B2 YAg(100)/α-W(100) junction, coincidence cell 4
functional: r2SCAN+rVV10
ideal work of separation (W_sep): 3.71 J/m^2
shortest nearest-neighbour distance across the interface: 2.90 Å
ΔΦ (YAg relative to W): -0.808 eV

tetragonal ZrH₂(112)/fcc Cu(100) junction, coincidence cell 4
functional: r2SCAN+rVV10
ideal work of separation (W_sep): 2.23 J/m^2
shortest nearest-neighbour distance across the interface: 1.86 Å
ΔΦ (ZrH₂ relative to Cu): -1.43 eV